With hybrid DFT (HSE06), we obtain for CoTeI in Pmmn, No. 59 (remark: doubtful: it includes the strain energy of another functional's geometry) an E_form of -0.24 eV atom⁻¹. Calculations on SrAg2Al2 in P4/nmm, No. 129 with hybrid DFT (HSE06) (remark: doubtful: it includes the strain energy of another functional's geometry) yield an E_form of -0.23 eV atom⁻¹. With PET-OMat-S (machine-learned potential), we obtain for Ta2W3Si10 in C2/m, No. 12 an E_form of -0.36 eV atom⁻¹. Calculations on Cs2LuAgF6 in Fm-3m, No. 225 with WC (remark: doubtful: it includes the strain energy of another functional's geometry) yield an E_form of -3.05 eV atom⁻¹.